First-principles data

DFT-HSE06 run on Sr3Sn2O7 [Cmcm], Rb substituting for Sr (5-fold site), 1 in 6 (remark: doubtful: it includes the strain energy of another functional's geometry) finished: ΔE_sub = 5.94 eV